Simulation summary

K3Ce(PO4)2 (P21/m) was studied in r2SCAN+U, where its nearest-neighbour P–O distance equals 1.52 Å, its nearest-neighbour Ce–O distance equals 2.37 Å and its nearest-neighbour K–O distance equals 2.67 Å.

LaCr(AsO4)2 (P-3m1) was studied in r2SCAN+U, where its nearest-neighbour As–O distance equals 1.67 Å, its nearest-neighbour Cr–O distance equals 1.96 Å and its nearest-neighbour La–O distance equals 2.56 Å.